| Formula | System | Functional | Result |
|---|---|---|---|
| gaseous Se(OiPr)2⁺ | doublet, cation of: diisopropoxoselenium | ωB97X-D3(BJ) | Hirshfeld charge of the selenium atom 0.64 e; Hirshfeld charge on each isopropoxo ligand 0.18 e; spin population (Hirshfeld) of the selenium atom 0.63; lowest Hirshfeld spin population on one isopropoxo ligand 0.17; highest Hirshfeld spin population on one isopropoxo ligand 0.19 |
| gaseous SeMe(tBu) | name: (tert-butyl)(methyl)selenium | ωB97X-D3(BJ) | Hirshfeld charge of the selenium atom -0.02 e; methyl ligand charge (Hirshfeld) 0.00 e; Hirshfeld charge on the tert-butyl group 0.01 e |